| Compound | Symmetry | System | Functional | Remark | Result |
|---|---|---|---|---|---|
| monoclinic Ca$_2$HfZrSb$_4$ | P2/m, monoclinic | - | DFT-LDA | - | mean density of states in a window of roughly ±0.2 eV centred on E$_F$ 0.217 states/eV per atom |
| tetragonal TaTi$_3$P$_2$ | I4mm, tetragonal | - | optB88-vdW | - | volume 14.9 A^3/atom |
| TiTaNiGa5 | P4/mmm | - | TM | - | calculated E$_g$ 0.00 eV |
| tetragonal BaInSiF | P4/nmm, tetragonal | - | GGA-PBEsol | - | mean density of states in a window of roughly ±0.2 eV centred on E$_F$ 0.110 states/eV per atom |
| trigonal PtPdTe$_3$Se | P3m1, trigonal | - | r²SCAN | - | calculated E$_g$ 0.00 eV |
| tetragonal cadmium diarsenide | I4$_1$22, tetragonal | ε$_{biax}$ = +0.8% in the (100) plane | DFT-LDA | doubtful: the gap is so narrow that the bands may be crossed or inverted | calculated E$_g$ (direct) 0.744 eV |
| trigonal Ge$_2$As$_2$Te$_5$ | P-3m1, trigonal | +0.5% strain applied along the [0001] axis | r2SCAN+rVV10 | - | volume 27.6 A^3/atom |
| orthorhombic CV$_2$ | Pbcn, orthorhombic | - | GGA-PBEsol | - | index of refraction n for 589 nm light 3.625; index of refraction n for 193 nm light 1.830; k (193 nm) 2.946 |
| tetragonal CaCoGe | P4/nmm, tetragonal | - | SevenNet-l3i5 (machine-learned potential) | doubtful: it relaxed to a cell whose proportions differ from the given one's by over 8% | arithmetic mean of the Voigt and Reuss shear moduli 19.09 GPa; Young's modulus (Voigt–Reuss–Hill average) 46.52 GPa; elastic stiffness coefficient c$_{11}$ 98.87 GPa; elastic stiffness coefficient c$_{12}$ 30.38 GPa; elastic stiffness coefficient c$_{13}$ 17.78 GPa; elastic stiffness coefficient c$_{33}$ 16.66 GPa |
| orthorhombic CZGSe | Aem2, orthorhombic | - | GGA-PBEsol | - | E$_f$ -0.34 eV per atom |
| orthorhombic PdO$_2$F | C222$_1$, orthorhombic | - | GGA-PBEsol | - | B$_0$ 76 GPa |
| LaGa | Pm-3m | - | r²SCAN | - | mean density of states in a window of roughly ±0.2 eV centred on E$_F$ 0.474 states/eV per atom; average electron speed at the Fermi level 4.459 10⁵ m/s |
| orthorhombic PbSn$_2$HgSe$_4$ | Cmmm, orthorhombic | - | GGA-PBEsol | - | E$_f$ -0.37 eV per atom |
| Mg2Ge | Pnma | - | MACE-MPA-0 (machine-learned potential) | - | volume 20.2 A^3/atom |
| monoclinic Mn$_4$OsGa | C2/m, monoclinic | - | GGA-PBEsol | doubtful | mean density of states in a window of roughly ±0.2 eV centred on E$_F$ 0.908 states/eV per atom; near-E$_F$ spin polarization 7.49 %; maximum spin magnetic moment on a single atom 2.219 μ_B |
| rhombohedral Ta$_3$Mo$_5$ | R32, rhombohedral | - | r²SCAN | - | E$_f$ 0.00 eV per atom |
| PbCd2SSe2 | Cm | - | GGA-PBEsol | doubtful | harmonic mean of the directional hole effective masses 0.908 m_e |
| triclinic C$_{14}$H$_{10}$N$_4$Se$_4$ | P-1, triclinic | - | HSE06+D3(BJ) | - | calculated E$_g$ 0.00 eV |
| trigonal NbPtSSe$_3$ | P3m1, trigonal | - | GGA-PBEsol | - | calculated E$_g$ 0.00 eV |
| TiSb | P213 | on the lattice of ZrSb | HSE | - | B$_0$ 53 GPa |
| AuRhS2 | P63/mmc | - | N12 | doubtful | orientationally averaged electronic relative permittivity ε$_r$,∞ 13.22; polarization-averaged long-wavelength refractive index 3.636 |
| rhombohedral ordered HgSe$_{0.125}$Te$_{0.875}$ | R3m, rhombohedral | - | Stillinger-Weber (force field) | - | elastic stiffness coefficient c$_{44}$ 13.35 GPa; polycrystalline Poisson's ratio ν (Hill average) 0.346; isotropic aggregate V$_P$ 2.788 km/s; polycrystalline transverse sound velocity 1.351 km/s; Debye temperature (elastic) 141.0 K |
| hexagonal Hf$_2$ZrW$_3$N$_6$ | P-62m, hexagonal | - | TPSS | - | mean density of states in a window of roughly ±0.4 eV centred on E$_F$ 0.216 states/eV per atom |
| trigonal Ta$_4$Cr$_2$C$_3$ | P3m1, trigonal | - | r2SCAN+rVV10 | - | volume 12.4 A^3/atom |